First-principles data

monoclinic GeSi2O6 (No. 15) by rigid-ion Morse (force field) => volume per atom 11.0 A^3/atom
tetragonal Na4Li2CdBr8 (No. 139) by GGA-PBEsol => volume per atom 25.7 A^3/atom
trigonal TiAsCl (No. 156) by PET-MAD-S 1.6+D3(BJ) (machine-learned potential) => volume per atom 20.6 A^3/atom
TaFeP (Pnma) by MACE-MPA-0 (machine-learned potential) => volume per atom 12.7 A^3/atom